First-principles data

## C hopping along O-Si⁴⁺-O at a Si(110)/SiO2 interface, model A (around 8: Si-O-Si 129° and 153°) at +4.0% strain
HSE06 (CP2K, on relaxed structures, auxiliary basis: admm-tz2p, force limit: 0.02, mesh: 1) results
hop reaction energy (EFS − EIS): -0.540 eV

## oxygen on Fe(110) at -1.3% strain
the mean of r²SCAN and BEEF-vdW results
adsorption energy of atomic oxygen at 1/4 monolayer coverage: -3.38 eV
adsorption energy of oxygen on increasing the coverage from 1/4 to 1/2 ML: -2.15 eV
ΔE_ads(O, 1/2 → 1 ML): -1.25 eV
adsorption-induced work-function shift ΔΦ at θ = 1/4 ML: 0.34 eV
ν⊥(O) at 1/4 ML: 450 cm⁻¹
energy change on swapping the surface and subsurface layers under oxygen: 0.00 eV per atom

## O on Co(0001) exposed to 30 L O₂ at 400 K
the mean of r²SCAN and BEEF-vdW results
remark: a bulk oxide is more stable
adsorption energy of the last-adsorbed oxygen atoms: -2.20 eV
average O adsorption energy: -2.46 eV

## a (10-13) grain boundary in Ru with C in hole 1 and O in hole 2 and C in hole 3
r2SCAN meta-GGA results
E_seg per defect: -0.83 eV
grain-boundary energy γGB: -0.99 J m-2
excess volume Vex: 0.913 angstrom
area-specific resistance: 1.028 fΩ m²

## Σ11(113) grain boundary in iridium with oxygen occupying interstitial position 1
r²SCAN (our DFT code, on a learned potential's structure, mesh ang: 24, spin orbit: True) results
E_seg per defect: -1.65 eV
grain-boundary energy γGB: -1.59 J m-2

## P for Ge in plane 1 (site 7, with 3 Ti, 1 Ge and 2 Si as neighbours) at a contact of amorphous Ti0.50(Si,Ge)0.50 on Si0.5Ge0.5, wide sample 2
r2SCAN meta-GGA results
ΔV (doped − undoped): -1.47 Å^3
post-dopant-removal residual energy: 0.00022 eV
magnitude of the volume change remaining once the dopant is removed: 0.019 Å^3

## B for Ge in plane 2 (site 3, with 1 Ge and 3 Si as neighbours) at a contact of amorphous Ti0.33(Si,Ge)0.67 on Si0.5Ge0.5, sample 1
r2SCAN meta-GGA results
ΔV (doped − undoped): -13.0 Å^3
post-dopant-removal residual energy: 0.0012 eV
magnitude of the volume change remaining once the dopant is removed: 0.10 Å^3

## oxygen adsorbed on a single atomic layer of palladium on iridium (111)
BEEF-vdW (Quantum ESPRESSO, free layers: 2, k points: 12, layers: 4) results
adsorption energy of atomic oxygen at 1/4 monolayer coverage: -0.84 eV

## a Σ9(114) grain boundary in Cu
LDA (SIESTA, on a learned potential's structure, single-ζ) results
area-specific resistance: 0.116 fΩ m²

## F₃Si-CF₃ fragmentation with release of CF₂
MP2 (PySCF, basis: jun-cc-pV(Q+d)Z) results
energy of products relative to reactants: 0.474 eV

## B substituting for Ge in plane 2 (site 2, 4 Ge neighbors) at the a-Ti₀.₅₀Ge₀.₅₀/Ge interface, sample 1
HSE06+SOC results
energy of segregation from the bulk: -0.02 eV
electron barrier height shift: 0.206 eV

## oxygen on a monolayer of Al on Rh on Al(111) at +3% strain
r²SCAN (VASP, free layers: 2, k points: 12, layers: 4) results
adsorption energy of atomic oxygen at 1/4 monolayer coverage: -4.50 eV
adsorption-induced work-function shift ΔΦ at θ = 1/4 ML: 0.24 eV

## Σ19(116) grain boundary in Cu with O in hole 2 and C in hole 3 and S for its roomy atom
PET-MAD (a learned potential) results
E_seg per defect: -0.23 eV
excess volume Vex: 0.948 angstrom

## Σ11(113) grain boundary in Ir with Si at interstitial site 1 and B at interstitial sites 2 and 3 (2-fold supercell)
r²SCAN (CP2K, on a learned potential's structure) results
area-specific resistance: 1.067 fΩ m²

## clean Σ5(310) Mo GB
LDA (CP2K, unrelaxed, basis: double-ζ polarised, grid ry: 600, mesh ang: 28, reach ang: 12, transmission mesh ang: 130) results
area-specific resistance: 0.653 fΩ m²

## Σ9(221) GB in iridium containing a monovacancy at the large-volume site
r²SCAN (our DFT code, on a learned potential's structure, mesh ang: 24, spin orbit: True) results
E_seg per defect: -1.25 eV
grain-boundary energy γGB: 1.48 J m-2

## O/Ti(0001) system at an applied strain of +1%
BEEF-vdW (VASP, free layers: 3, k points: 12, layers: 7) results
adsorption energy of atomic oxygen at 1/4 monolayer coverage: -5.82 eV
adsorption-induced work-function shift ΔΦ at θ = 1/4 ML: -0.09 eV

## Mo Σ9(221) GB with interstitial O at site 1
r2SCAN meta-GGA results
E_seg per defect: -2.39 eV
grain-boundary energy γGB: 0.99 J m-2
excess volume Vex: 0.448 angstrom
area-specific resistance: 1.091 fΩ m²

## Σ17(530) grain boundary in Cu with O at interstitial site 1
r²SCAN (VASP, on a learned potential's structure, cutoff ev: 450, mesh ang: 32) results
E_seg per defect: -1.19 eV

## Sn substituting for Si in plane 4 (site 1, 4 Si neighbors) at the a-Mo₀.₃₃Si₀.₆₇/Si interface, sample 2
HSE06+SOC results
energy of segregation from the bulk: 0.01 eV
electron barrier height shift: -0.165 eV

## O* on +3%-strained Re_ML/Rh/Re(0001)
HSE06 (VASP, free layers: 2, k points: 12, layers: 4, spin orbit: False) results
ΔE_ads(O, 1/2 → 1 ML): -3.24 eV

## Σ5(310) grain boundary in copper with sulfur replacing the host atom at the small-volume site
r²SCAN (CP2K, on a learned potential's structure, mesh ang: 28, transmission mesh ang: 130) results
area-specific resistance: 0.795 fΩ m²

## C in a void of the film (site 1, with no as neighbours) at a contact of amorphous Ti0.50Si0.50 on Si, sample 12
HSE06+SOC results
energy of segregation from the bulk: -0.61 eV
electron barrier height shift: -0.126 eV

## As substituting for Ge in plane 3 (site 1, 4 Ge neighbors) at the a-Ti₀.₅₀Ge₀.₅₀/Ge interface, sample 2
r²SCAN (VASP, unrelaxed, k points: 8) results
energy of segregation from the bulk: -0.52 eV
electron barrier height shift: -0.408 eV